First-principles data

With r2SCAN+rVV10//rev-vdW-DF2, we obtain for the reaction cyclo[C(CH(CH3)2)CHCH2C(CH3)CHCH]* → cymene* + H* on Ru(0001) (cymene: p-cymene) (remark: the same calculation in rev-vdW-DF2 missed its lab check) an activation energy from the adsorbed reactant of 0.46 eV.

Calculations on the reaction AlH2(Cp)* → AlH(Cp)* + H* on Al-terminated RuAl(100) with rev-vdW-DF2 (remark: this method missed its lab check; the saddle has no imaginary mode on a rigid slab) yield an activation energy from the adsorbed reactant of 0.99 eV and a transition-state energy referenced to the vapor-phase reactant of -1.49 eV.

Calculations on the elementary step MoCl5* → MoCl4* + Cl* on Si-terminated MoSi2(10-11) (hexagonal phase) with optB88-vdW//rev-vdW-DF2 (remark: the same calculation in rev-vdW-DF2 missed its lab check; the surface itself rearranges; it probably has a faster way to split) yield an activation energy from the adsorbed reactant of 0.26 eV and a transition-state energy referenced to the vapor-phase reactant of -2.74 eV.

With optB88-vdW//rev-vdW-DF2, we obtain for the reaction Ni(CH2CHCH2)(Cp)* → Ni(cyclo[CCHCHCHCH])(CH2CHCH2)* + H* on Ni-terminated δ-Ni2Si(100) (axes b < a < c) (remark: the same calculation in rev-vdW-DF2 missed its lab check; close to its periodic image, so may depend on the cell's size; the barrier may be too low, as DFT didn't follow the whole path) an activation energy from the adsorbed reactant of 1.50 eV and a transition-state energy referenced to the vapor-phase reactant of -1.60 eV.

With RPBE//rev-vdW-DF2, we obtain for the reaction Al(C2H5)(dmap)* → Al(dmap)* + C2H5* on Al-terminated θ-CuAl2(001) (dmap: 1-dimethylamino-2-propoxide) an activation energy from the adsorbed reactant of 0.73 eV.

With RPBE//rev-vdW-DF2, we obtain for the dissociation of SiHBr2* into SiBr2* and H* on the Si-terminated TiSi(210) surface (lattice parameters b < c < a) an activation energy from the adsorbed reactant of 0.46 eV.

Calculations on the reaction SiBr2I* → SiBrI* + Br* on Si-terminated C49-TiSi2(021) (axes a < c < b) with r2SCAN+rVV10//rev-vdW-DF2 (remark: the same calculation in rev-vdW-DF2 missed its lab check; the surface itself rearranges; a bond is so stretched that an adsorbate may be little more than its pieces; the barrier may be far too high, as the path may not begin at the reactant's lowest pose) yield an activation energy from the adsorbed reactant of 0.64 eV.

Calculations on the reaction NiO(EtCp)* → Ni(EtCp)* + O* on Ni(111) with optB88-vdW//rev-vdW-DF2 (remark: the same calculation in rev-vdW-DF2 missed its lab check) yield an activation energy from the adsorbed reactant of 0.17 eV.

With RPBE//rev-vdW-DF2, we obtain for the reaction CNH* → NH* + C* on Mo(111) an activation energy from the adsorbed reactant of 0.57 eV.

Calculations on the surface reaction Mo(NH3)(ads) → Mo(NH2)(ads) + H(ads) on the Mo/N-terminated (001) plane of β-Mo2N with RPBE//rev-vdW-DF2 (remark: the barrier may be too low, as DFT didn't follow the whole path) yield an activation energy from the adsorbed reactant of 0.79 eV.

With RPBE//rev-vdW-DF2, we obtain for the surface dissociation step AlH2I* + * → AlH2* + I* on Al/Rh-terminated RhAl(110) (remark: a bond is so stretched that an adsorbate may be little more than its pieces; the barrier may be far too high, as the path may not begin at the reactant's lowest pose; the saddle is mainly another motion than the bond's breaking) an activation energy from the adsorbed reactant of 0.68 eV.

With optB88-vdW//rev-vdW-DF2, we obtain for the reaction SiF2CH3* → CH3* + SiF2* on Si-terminated IrSi(011) (axes b < a < c) (remark: the same calculation in rev-vdW-DF2 missed its lab check) an activation energy from the adsorbed reactant of 0.71 eV.

With RPBE//rev-vdW-DF2, we obtain for the dissociation of cyclo[CCH2CHCHCHCHCHCH]* into cyclo[CCH2CCHCHCHCHCH]* and H* on the Si-terminated PtSi(011) surface (axes b < a < c) an activation energy from the adsorbed reactant of 1.51 eV.

With r2SCAN+rVV10//rev-vdW-DF2, we obtain for the loss of one H atom from adsorbed CH2CHCCHCHCHC to the Rh(111) surface, leaving CHCHCCHCHCHC* and H* (remark: the same calculation in rev-vdW-DF2 missed its lab check; the slab's lower magnetic state isn't used) an activation energy from the adsorbed reactant of 0.39 eV.

Calculations on the loss of one F atom from adsorbed CF3 to the Cu(111) surface, leaving CF2* and F* with RPBE//rev-vdW-DF2 yield an activation energy from the adsorbed reactant of 0.64 eV.

With r2SCAN+rVV10//rev-vdW-DF2, we obtain for the reaction Ir(C2H4)2(Cp)* → Ir(C2H4)2* + (Cp)* on Ir(211) (remark: the same calculation in rev-vdW-DF2 missed its lab check; it probably has a faster way to split; DFT didn't follow the whole path) an activation energy from the adsorbed reactant of 0.57 eV and a transition-state energy referenced to the vapor-phase reactant of -3.72 eV.

With r2SCAN+rVV10//rev-vdW-DF2, we obtain for the reaction HMe-amd* → Me-amd* + H* on Al/Co-terminated CoAl(110) (HMe-amd: N,N'-dimethylacetamidine, Me-amd: N,N'-dimethylacetamidinate) (remark: the same calculation in rev-vdW-DF2 missed its lab check; the slab's lower magnetic state isn't used) an activation energy from the adsorbed reactant of 0.74 eV and a transition-state energy referenced to the vapor-phase reactant of -1.44 eV.

Calculations on scission of RhF6* into RhF5* and F* on Si-terminated MnP-type RhSi(011) (cell axes ordered b < a < c) with RPBE//rev-vdW-DF2 (remark: it probably has a faster way to split) yield an activation energy from the adsorbed reactant of 0.24 eV and a transition-state energy referenced to the vapor-phase reactant of -5.20 eV.

With RPBE//rev-vdW-DF2, we obtain for the surface dissociation step CH2NH2* + * → CH2NH* + H* on Al/Ni-terminated NiAl(110) an activation energy from the adsorbed reactant of 1.16 eV.

Calculations on the reaction Ti(cyclo[CCHCHCHCH])(N(CH3)2)3* → Ti(N(CH3)2)3* + cyclo[CCHCHCHCH]* on Al-terminated Al3Ti(110) with r2SCAN+rVV10//rev-vdW-DF2 (remark: the same calculation in rev-vdW-DF2 missed its lab check; the barrier may be too low, as DFT didn't follow the whole path) yield an activation energy from the adsorbed reactant of 0.45 eV.

Calculations on the reaction SiH2OCH(CH2N(CH3)2)(CH3)* → dmap* + SiH2* on Ni/Si-terminated NiSi(111) (dmap: 1-dimethylamino-2-propoxide) with rev-vdW-DF2 (remark: this method missed its lab check) yield an activation energy from the adsorbed reactant of 0.13 eV.

With optB88-vdW//rev-vdW-DF2, we obtain for the reaction COH* → OH* + C* on N-terminated ε-TaN(10-11) (remark: the same calculation in rev-vdW-DF2 missed its lab check) an activation energy from the adsorbed reactant of 0.67 eV.

Calculations on the reaction CH3C(O)CHCCH* → CH3CCHCCH* + O* on Al/Ir-terminated IrAl(110) with RPBE//rev-vdW-DF2 yield an activation energy from the adsorbed reactant of 1.33 eV.